bare Cu(111), In atom (bonded to 3 Cu of the surface) of reacted InI3 (split into In (on Cu) and 3 × I (on Cu)), coverage 1.14 per nm² / RPBE ΔSCF on r2SCAN+rVV10 geometries (remark: its lab check passed, but had no case like this; its calibration, in a metal, may not carry over; other products may be lower) / In 3d5/2 core-level binding energy relative to E_F (calibrated against one experimental peak) 444.13 eV
In2O3(111) (bixbyite, hydroxylated, bridging OH: 3.4 nm⁻²), surface In atom (bonded to 5 O, and to N of the adsorbate; 1.1 Å below the adsorbate-free surface's top heavy atom) beside the adsorbed product of the step O-Sn(NMe2)3* + H2O → O-Sn(NMe2)2(OH)* + HNMe2 (earlier: Sn(NMe2)4 binds at O-H and loses NMe2 as HNMe2), θ = 0.56 nm⁻² / r2SCAN ΔSCF on r2SCAN+rVV10 geometries (remark: its lab check passed, but had no case like this; its calibration, in a metal, may not carry over; the product may have lower forms) / In 3d5/2 core ionization energy (relative to the vacuum level of the surface with no adsorbate, calibrated using one experimental peak) 448.34 eV
bare InP (110) substrate, surface In atom (bonded to 3 P, and to F of the adsorbate; 0.3 Å below the adsorbate-free surface's top heavy atom) beside reacted ClF3 (split into Cl (on In and P), 2 × F (on In) and F (on P)), θ = 0.68 nm⁻² / PBEsol ΔSCF on r2SCAN+rVV10 geometries (remark: its lab check passed, but had no case like this; its calibration, in a metal, may not carry over; other products may be lower) / In 3d5/2 core ionization energy (relative to the vacuum level of the surface with no adsorbate, calibrated using one experimental peak) 449.24 eV
bare In0.5Ga0.5As (110) substrate, surface In atom (bonded to 3 As, and to N of the adsorbate; 0.4 Å below the adsorbate-free surface's top heavy atom) beside intact adsorbed SiMe2(NMe2)2, θ = 0.69 nm⁻² / HSE06 ΔSCF on r2SCAN+rVV10 geometries (remark: its lab check passed, but had no case like this; the alloy is an ordered stand-in; its calibration, in a metal, may not carry over) / In 3d5/2 core ionization energy (relative to the vacuum level of the surface with no adsorbate, calibrated using one experimental peak) 449.12 eV
Cl/Si0.5Ge0.5(100)-(2×1) with two Cl per dimer, one on each atom, In atom (in CH3In; bonded to C, and to Cl and Si of the surface) of reacted InMe3 (split into CH3ClIn (with Cl from the slab, on Si) and C2H6 (with no bond to the surface)), θ = 0.82 nm⁻² / PBEsol ΔSCF on r2SCAN+rVV10 geometries (remark: its lab check passed, but had no case like this; one random arrangement of the alloy; its calibration, in a metal, may not carry over; other products may be lower) / In 3d5/2 core ionization energy (relative to the vacuum level of the surface with no adsorbate, calibrated using one experimental peak) 450.13 eV